Computed values

With r²SCAN, we obtain for the Pt-Ni-Al compound Pt4Ni3Al2 [C2/m] a lattice parameter a of 8.063 Å, a b lattice parameter of 3.854 Å and a unit cell dimension c of 7.903 Å.
With r²SCAN, we obtain for the Ti-Ta-Mo compound Ti2TaMo3 [P3m1] a cell volume per atom of 16.1 Å^3/atom.
With r²SCAN, we obtain for Ge_Al (next to 6 Al and 6 Ti) in Ti-Al compound TiAl2 [I4_1/amd] (1 out of 16) an electronic DOS in a window of about ±0.4 eV centered on the Fermi energy of 0.438 states/eV per atom.
Calculations on Co_Ga (q = 0) in Ti2Co2Ni2GaAl [P-4m2] (vs. pure elements, 32 atoms/cell) with r²SCAN+rVV10 (remark: doubtful: it includes the strain energy of another functional's geometry) yield a defect formation energy of 1.63 eV.
With r²SCAN, we obtain for TaNbPt4Al10 [Cmmm] a formation energy from the elements of -0.66 eV atom⁻¹.
With HISS, we obtain for V_Ga (q = 0) (3-fold site) in Ca-Mg-Ga compound Ca3Mg2Ga4 [C2/m] (simulation box of 27 atoms) an electronic DOS in a window of about ±0.4 eV centered on the Fermi energy of 0.362 states/eV per atom.
Calculations on a film with its surfaces parallel to the (10-10) planes of strontium rhodium antimonide Sr6RhSb2 (about 8 Å thick, orientation given in the ordered crystal's axes, with calcium in place of the outermost strontium) with PBEsol+D3(BJ)-ATM yield an electronic DOS in a window of about ±0.2 eV centered on the Fermi energy of 0.515 states/eV per atom.
Calculations on Pb4GeTe5 [R-3m] with r²SCAN yield a lattice parameter a of 4.531 Å, a unit cell dimension c of 55.94 Å, a D_calc of 7.711 g/cm3, an average distance from each atom to its closest neighbor of 3.194 Å and a separation of the closest pair of atoms of 3.064 Å.
With MACE-MPA-0 (machine-learned potential), we obtain for Au2CuAg5 [I4/mmm] a formation energy from the elements of 0.00 eV atom⁻¹.
Calculations on the (001) surface of Cr6Rh5Pt [Immm] (11.2 Å film) with r²SCAN yield a magnetization M of 1.47 μB/atom.
Calculations on the (010) surface of lanthanum scandium carbide LaScC [Pmmn] (film thickness 9.2 Å) with vdW-DF3-opt1 (remark: doubtful: it includes the strain energy of another functional's geometry) yield a surface formation energy of 1.02 J m-2.
Calculations on V_P (q = 0) (site 1 of 6) in TaNb7As2P6 [Cm] (simulation box of 32 atoms) with r²SCAN yield a mean outward NN displacement Δr around the defect of 0.030 Å and a maximum change in position of a host atom of 0.058 Å.
Calculations on a neutral O vacancy in ZnInNO [Pmc21] (32-atom cell) with r²SCAN yield a mean outward NN displacement Δr around the defect of -0.050 Å and a maximum change in position of a host atom of 0.237 Å.
With r²SCAN, we obtain for Ta_Ca in calcium aluminum oxide CaAl2O4 [P2_1/m] (1 out of 4) a substitution energy E_sub of 7.09 eV.
With r²SCAN, we obtain for the Ir-Co compound Ir3Co5 [I-4m2] a magnetization M of 1.47 μB/atom.
With BEEF-vdW, we obtain for a nanosheet of ZrSeTe a VBM depth below vacuum of 5.09 eV.